Simulation summary

free-standing HfO2 slab (parent phase: antipolar orthorhombic Pbca, orientation: (201), cation layers: 8), indices based on a 10.0 × 5.2 × 5.0 Å unit cell, bare surfaces
functional: r2SCAN+rVV10
remark: not checked against measurements
average bond length of 2-fold coordinated surface O: 2.05 Å
average Bader charge of 2-fold coordinated surface O: -1.32 e
average bond length of 3-fold coordinated surface O: 2.12 Å
average Bader charge of 3-fold coordinated surface O: -1.31 e

vacuum-separated Hf0.5Zr0.5O2 (011) slab containing 8 cation layers and constructed from the monoclinic structure (space group P21/c), Hf and Zr ordered on alternate planes, bare slab biaxially strained by +1.5%
functional: r2SCAN+rVV10
remark: not checked against measurements
mean M–(μ_2-O) bond distance on the face with the higher vacuum energy level: 1.97 Å
mean Bader charge on O atoms coordinated to 2 cations on the higher-vacuum-level face: -1.21 e
mean M–(μ_3-O) bond distance on the face with the higher vacuum energy level: 2.13 Å
mean Bader charge on O atoms coordinated to 3 cations on the higher-vacuum-level face: -1.33 e

a free-standing (111) film of 5 cation layers cut from polar orthorhombic (Pca21) ZrO2, polar axis c, with 1 H2O taken up on each face and 1 × (H⁺ taken off on the positive face and H⁺ added on the negative face) per 46 Å² cell
functional: r2SCAN+rVV10
remark: not checked against measurements
mean bond length of oxygen with 2 cation neighbours on the positively polarised face: 2.03 Å
mean QTAIM charge of O with 2 nearest-neighbour cations at the polarisation's positive face: -1.28 e
mean bond length of oxygen with 3 cation neighbours on the positively polarised face: 2.18 Å
mean QTAIM charge of O with 3 nearest-neighbour cations at the polarisation's positive face: -1.33 e
mean bond length of oxygen with 4 cation neighbours on the positively polarised face: 2.20 Å
mean QTAIM charge of O with 4 nearest-neighbour cations at the polarisation's positive face: -1.35 e